Calculated properties

* Pd3Se8 (R-3), Fe substituting for Pd, 1 in 9: MACE-MPA-0 (machine-learned potential) substitution energy E_sub 0.3 eV
* Rb2ZrBr5Cl (I4mm): r²SCAN ΔHf -2.0 eV/atom
* MgScNO (P4/mmm), neutral O vacancy, 32-atom cell: r²SCAN average outward movement of the atoms coordinating the defect site 0.024 angstrom, maximum host-atom displacement Δr_max 0.048 angstrom
* MgRhSb (F-43m), tin dopant on a magnesium site (Sn_Mg), sublattice concentration 1/8: PET-MAD-S 1.6 (machine-learned potential) substitution energy E_sub -0.1 eV
* Al2BAs3 (Imm2), (010) surface, d_slab = 11.4 Å: PBEsol electron affinity χ 4.1 eV
* RhPSe (P213), (110) surface, 8.2 Å film: MGGAC (remark: doubtful: the gap is so narrow that the bands may be crossed or inverted) calculated band-gap energy 0.1 eV
* Mo2VSe2Te4 (P3m1), neutral selenium monovacancy (v_Se) (site 2 of 2), 36-atom supercell: rMS-RPBEl cell spin magnetic moment 4.054 μ_B, largest local spin magnetic moment μ_spin 1.221 μ_B
* Rh5Al, (101) film, about 11 Å thick ({331} on the underlying cubic axes), with Ir for the outermost Rh: HSEsol calculated band-gap energy 0.0 eV
* CrCu8 (I4/mmm): PBEsol transverse sound velocity vt of the polycrystalline aggregate 2.521 km s⁻¹, Debye characteristic temperature from elastic data 371.8 K
* Y5Bi4Se (I4/m), (100) surface, 4.8 Å film: HSE06 work function φ 3.6 eV
* La2PbI2 (C2/m): vdW-DF-C09 atomic volume 39 Å3/atom
* La2Cu6P3 (P31m), neutral phosphorus antisite on the copper site (P_Cu) (7-fold site), 33-atom supercell: HSE12 density of states within about 0.4 eV of the Fermi energy 0.247 states/eV per atom
* Ge3SiC (Cm), N substituting for C (next to 3 Ge and 1 Si), 1 in 6: PET-OMat-S (machine-learned potential) substitution energy E_sub -0.5 eV
* ScBN2 (P3m1), (11-20) surface, d_slab = 4.6 Å: LDA electron affinity χ 2.3 eV
* MgSn3 (I4/mmm): AM05 density of states within about 0.4 eV of the Fermi energy 0.509 states/eV per atom
* Ti3Pd2Al2 (R-3m), neutral carbon in an interstitial position (C_i), 28-atom cell, μi = μi(pure element): PBEsol formation enthalpy 0.7 eV
* Ta3B2As (P63/mmc), neutral boron antisite on the arsenic site (B_As), 36-atom cell, μi = μi(pure element): r²SCAN formation enthalpy 1.7 eV
* PdTaF6 (C2/m): rVV10 lowest zone-center optical phonon frequency (negative if imaginary) 41.65 cm⁻¹
* Sn2Te5 (C2/m), (100) surface, d_slab = 17.5 Å: LDA electron affinity χ 4.1 eV
* TaNi5 (C2/m): MACE-MPA-0 (machine-learned potential) bulk modulus 209 GPa
* PdF4 (Cmce), two-dimensional (2D) nanosheet, 3-layer stack: HISS (remark: doubtful) calculated Eg^dir 1.800 eV
* LaAuO (P4/nmm), (101) surface, d_slab = 7.0 Å: r²SCAN calculated band-gap energy 1.2 eV
* K2HN3C3O3 (Cmcm), arsenic dopant on a carbon site (As_C) (site 2 of 2), sublattice concentration 1/6: mBJ cell spin magnetic moment 1 μ_B, largest local spin magnetic moment μ_spin 0.247 μ_B
* Pt5S4Se5Te (P3m1), neutral Pt vacancy (site 4 of 5), 45-atom cell, from the pure elements: r²SCAN (remark: doubtful: it includes the strain energy of another functional's geometry) formation enthalpy 3.4 eV
* Pt5Ni3Ge7Si (Pm), As substituting for Ge (site 7 of 7), 1 in 21: rev-vdW-DF2 density of states within about 0.4 eV of the Fermi energy 0.332 states/eV per atom
* CuCo2As2O8 (P-1), (001) surface, 6.2 Å film: PBEsol magnetic moment per atom 0.5 μ_B/atom
* Mg3Cu8In (Cm), neutral Cu vacancy (site 6 of 6), 36-atom cell, from the pure elements: BEEF-vdW (remark: doubtful: it includes the strain energy of another functional's geometry) formation enthalpy 0.7 eV
* YZrCu2Ga2 (P-6m2): PBEsol lowest zone-center optical phonon frequency (negative if imaginary) 77.40 cm⁻¹
* Heusler MnCo2Sn, silver dopant on a manganese site (Ag_Mn), Ag doping level: 25%: r²SCAN-L density of states within about 0.4 eV of the Fermi energy 0.598 states/eV per atom, spin polarization around the Fermi energy -2.55 %, cell spin magnetic moment 16.92 μ_B, largest local spin magnetic moment μ_spin 3.292 μ_B
* YbCoIn5 (P4/mmm), neutral cobalt self-interstitial (Co_i), 28-atom supercell: HSE06 spin polarization around the Fermi energy -1.34 %, largest local spin magnetic moment μ_spin 1.831 μ_B
* Ag2ZnI4 (Pmn21), Hg substituting for Zn, 1 in 4: GW (G₀W₀@r²SCAN) calculated width of the largest electronic gap close to EF 3.258 eV, calculated electronic gap between occupied and empty levels 3.258 eV
* Ga4Al2P4SbAs (Cmmm): SevenNet-l3i5 (machine-learned potential) (remark: doubtful: the cell and its end members may not have kept one structure) mixing enthalpy with respect to I4/mmm Ga2AlP2As and I4/mmm Ga2AlP2Sb 10.27 meV/atom